DFT results

HSE06 run on N_O defect in amorphous InGaZnO4 with a low mass density of 5.53 g cm⁻³ (remark: a learned potential made the glass; not checked against measurements, and a related check on crystals missed; the sites that gave a value needn't be typical) finished: standard deviation over sites of the reaction energy of filling the O vacancy (from ½N2, charge 0 when empty and -1 when filled, Fermi level at the conduction band minimum) = 0.63 eV, standard deviation over sites of the reaction energy of filling the O vacancy (from ½N2, charge +2 when empty and -1 when filled, Fermi level at the conduction band minimum) = 0.82 eV